{"formula": "wurtzite beryllium monoxide", "xc": "r2SCAN+U", "crystallographic density Dx [g/cm^3]": 3.03, "experiment": "density = 3.03 g/cm³ (wurtzite)"}